First-principles data

crystal	symmetry	method	mean distance d_avg of the 12 nearest atoms from the W site [angstrom]
Co2 Ir3 Rh1 W4	C2, monoclinic	DFT (PBEsol)	2.690